Calculated properties

bare W(110), reaction Mo(CO)6 → Mo(CO)5* + CO* at a full inhibitor layer of 1-hexyne (bound by BuCCH → C6H9* + ½ H2; 5.4 per nm²), less one molecule per cell,, 1.48 nm² cell, gas at 10 Pa; transition-state theory on r2SCAN+rVV10 (remark: not checked against measurements; a structure isn't fully relaxed; an upper limit; from a constrained structure, not a true saddle; its electronic state is in doubt; other bonds change too; the top may be a constrained point on the way into the layer; the true top may be higher; with estimated vibrations); Arrhenius activation energy at 250 °C, relative to the adsorbed state: 1.77 eV; log10 of the prefactor of the reaction from the adsorbed state in s⁻¹ at 250 °C: 10.0; log10(k/s⁻¹) from the adsorbed state at 250 °C: -7.1
gaseous Hf(SiMe3)(OMe)3; PBE0-D3(BJ); central-atom-to-ligand Hf-Si distance: 2.746 Å; central-atom-to-ligand Hf-O distance: 1.906 Å; IAO atomic charge at the Hf centre: 1.35 e; Q$_{Bader}$ of the central Hf: 2.38 e
a-In–Ga–Zn–O with cation ratio In:Ga:Zn = 5:1:6, Zn atom (neighbours O at 1.94, 1.94, 2.02 and 2.04 Å; nearest metal Zn at 3.04 Å; 4.36 Å from the defect) at interstitial H (charge 0; as H on metal; nearest metals Zn at 1.7 Å, In at 2.5 Å, Zn at 3.1 Å, In at 3.1 Å and In at 3.3 Å); LAK on r2SCAN geometries (remark: a learned potential made the glass; the structure isn't a minimum in HSE06; this form is never the stable one in HSE06); s-orbital spin population in the atom's PAW sphere: -0.001 electrons; p-projected spin density integrated over the atomic PAW sphere: 0.002 electrons; d-projected spin population within the atomic PAW sphere: 0.006 electrons
gaseous MgCl(NCO), name: chloro(isocyanato)magnesium; ωB97X-D3(BJ); magnesium–chlorine distance: 2.167 Å; magnesium–nitrogen distance: 1.866 Å; Cl–Mg–N angle: 180 °